PbPdO2 in Imma
functional: DFT (r2SCAN)
bulk/shear modulus ratio: 4.44
speed of sound (longitudinal): 3.64 km/s
sound velocity vT (shear mode): 1.52 km/s
Debye velocity: 1.71 km/s
Debye characteristic temperature: 206 K
κ_min: 0.60 W/mK

Ag2BaGeS2Se2 in C2, No. 5
functional: r2SCAN+rVV10
bulk/shear modulus ratio: 2.43
speed of sound (longitudinal): 3.47 km/s
sound velocity vT (shear mode): 1.79 km/s
Debye velocity: 2.00 km/s
Debye characteristic temperature: 204 K
κ_min: 0.46 W/mK

Ag9Al2In in P4/mmm, No. 123
functional: DFT (r2SCAN)
remark: metallic, and in good metals electrons carry most of the heat
bulk/shear modulus ratio: 4.20
speed of sound (longitudinal): 3.85 km/s
sound velocity vT (shear mode): 1.64 km/s
Debye velocity: 1.85 km/s
Debye characteristic temperature: 213 K
κ_min: 0.59 W/mK

BeMgP4Sn2 in I-4, No. 82
functional: DFT (r2SCAN)
bulk/shear modulus ratio: 1.78
speed of sound (longitudinal): 5.78 km/s
sound velocity vT (shear mode): 3.27 km/s
Debye velocity: 3.64 km/s
Debye characteristic temperature: 385 K
κ_min: 0.87 W/mK

As4Au2Ba3Zn2 in P-3m1, No. 164
functional: r2SCAN+rVV10
bulk/shear modulus ratio: 1.76
speed of sound (longitudinal): 3.83 km/s
sound velocity vT (shear mode): 2.18 km/s
Debye velocity: 2.42 km/s
Debye characteristic temperature: 244 K
κ_min: 0.52 W/mK

anti-Ruddlesden-Popper Ca4OSb2
functional: r2SCAN+rVV10
bulk/shear modulus ratio: 1.46
speed of sound (longitudinal): 5.18 km/s
sound velocity vT (shear mode): 3.10 km/s
Debye velocity: 3.43 km/s
Debye characteristic temperature: 349 K
κ_min: 0.74 W/mK

Mg2CdZnSe4 in I-42m
functional: r2SCAN+rVV10
bulk/shear modulus ratio: 2.96
speed of sound (longitudinal): 4.27 km/s
sound velocity vT (shear mode): 2.06 km/s
Debye velocity: 2.32 km/s
Debye characteristic temperature: 234 K
κ_min: 0.54 W/mK

Mg2S8Ti3Y in R-3m, No. 166
functional: DFT (r2SCAN)
bulk/shear modulus ratio: 2.58
speed of sound (longitudinal): 6.13 km/s
sound velocity vT (shear mode): 3.10 km/s
Debye velocity: 3.47 km/s
Debye characteristic temperature: 374 K
κ_min: 0.90 W/mK